* Ga₂Al₃N₂P₃ (No. 1), silicon replacing aluminum (site 2 of 3), site fraction 1/9: DFT (LDA) (remark: doubtful: it includes the strain energy of another functional's geometry) energy of substitution 1.01 eV
* Pb₃CdS₂Te₂ (No. 6), gallium replacing cadmium, site fraction 1/4: r²SCAN+rVV10 energy of substitution 0.80 eV
* fluorite-type CoSi₂, rhenium replacing silicon, site fraction 1/16: r²SCAN+SOC energy of substitution 0.72 eV
* W4MoGe5Si5 (P1), Al substituting for Ge (next to 2 Ge, 3 Si and 5 W), 1 in 10: PET-MAD-S 1.6 (machine-learned potential) energy of substitution -0.86 eV
* Sc₅Si₃ (No. 193), cadmium replacing scandium (15-fold site), site fraction 1/20: r²SCAN+SOC (remark: doubtful: it includes the strain energy of another functional's geometry) energy of substitution 1.56 eV
* Ca₃GaO (No. 221), silicon replacing gallium, site fraction 1/7: r²SCAN+SOC (remark: doubtful: it includes the strain energy of another functional's geometry) energy of substitution -0.51 eV
* Hf₂CSn (No. 166), vanadium replacing hafnium, site fraction 1/14: r²SCAN+D3(BJ)-ATM (remark: doubtful: it includes the strain energy of another functional's geometry) energy of substitution 1.28 eV
* SiO₂ (No. 15), rhenium replacing silicon (site 1 of 2), site fraction 1/18: r²SCAN+rVV10 energy of substitution 7.88 eV
* Ta3N5 (Cmcm), Re substituting for Ta (site 2 of 2), 1 in 18: DFT-HSE06 energy of substitution 4.55 eV
* TiTaSn4 (I4/mcm), Nb substituting for Ti, 1 in 4: DFT-r2SCAN energy of substitution 0.51 eV
* D022 NbPd₃, yttrium replacing niobium, site fraction 1/9: DFT-HSE06 energy of substitution -1.66 eV
* GaAl2BAs4 (Pmm2), Si substituting for Ga, 1 in 4: DFT-PBEsol energy of substitution 1.26 eV
* ordered Mg₀.₂₅Cd₀.₂₅Zn₀.₅O (No. 82), nitrogen replacing oxygen, site fraction 1/16: SOGGA (remark: doubtful: it includes the strain energy of another functional's geometry) energy of substitution 4.73 eV
* TiMo₃Se₄Te₄ (No. 156), sulfur replacing selenium (site 2 of 4), site fraction 1/12: r²SCAN+rVV10 energy of substitution -0.31 eV
* TaRuRhGa (I-4m2), Zn substituting for Ga, 1 in 8: r²SCAN+SOC energy of substitution 0.28 eV
* ZrNi4In (F-43m), Au substituting for Ni, 1 in 16: vdW-DF-C09 (remark: doubtful: it includes the strain energy of another functional's geometry) energy of substitution 0.55 eV